hcp Ag in P63/mmc, (0001) surface, 4.7 Å film / WC / N(E) within ~0.2 eV of E_F 0.296 states/eV per atom
(001) NaKTe surface in Pnma, 18.7 Å thick film / HSE06@PBE / calculated band gap E_g 2.51 eV
ZrTaNbVC4 in R3m / DFT-r2SCAN / N(E) within ~0.4 eV of E_F 0.357 states/eV per atom
HfMoSi in Pnma / DFT-PBEsol / formation energy per atom -0.75 eV atom⁻¹
hcp Ir, Ir_i (q = 0) center, 36-atom cell, chemical potentials of the pure elements / GFN1-xTB (tight binding) / E_form 3.34 eV
Hf2SSeTe2 in P3m1, V_Hf (q = 0) center (3-fold site), 24-atom cell, chemical potentials of the pure elements / vdW-DF (remark: doubtful: it includes the strain energy of another functional's geometry) / E_form 4.26 eV
(11-20) HgCdSeTe surface in P3m1, 4.4 Å thick film / DFT (LDA) / calculated band gap E_g 1.73 eV
LaCa3 in Pm-3m / DFT-PBE / formation energy per atom 0.11 eV atom⁻¹
HfVNiSi2 in I-4m2, (100) surface, 3.7 Å film / MACE-MPA-0 (machine-learned potential) / surface energy γ 1.91 J/m^2
SrIn3 in P63/mmc / PET-OMAD-S (machine-learned potential) / mean atomic volume 27.5 Å³/atom
ZnMg3SeS3 in Pm-3m / HSEsol / calculated band gap E_g 1.03 eV
(11-20) GaAuTe2 surface in P3m1, 8.8 Å thick film / PBE+D3(BJ) (remark: doubtful: it includes the strain energy of another functional's geometry) / surface energy γ 0.19 J/m^2
TiSi, (010) slab, thickness t ≈ 13 Å / DFT-PBE / WF 3.57 eV
(001) MoCaO4 surface in I41/a, 11.1 Å thick film / DFT (LDA) / E_vac − E_CBM 4.34 eV
(010) Zr2CN surface in C2/m, 8.2 Å thick film / DFT-PBE / average nearest-neighbor distance 2.216 angstrom / slab thickness between the outermost nuclei 6.520 angstrom / minimum atomic pair distance r_min 2.148 angstrom
Cu2LiNaO4 in P-1, V_Cu (q = 0) center (site 1 of 2), 24-site supercell / DFT-PBE / mean outward displacement of first-shell atoms from the defect site 0.087 angstrom / maximum change in position of a host atom 1.096 angstrom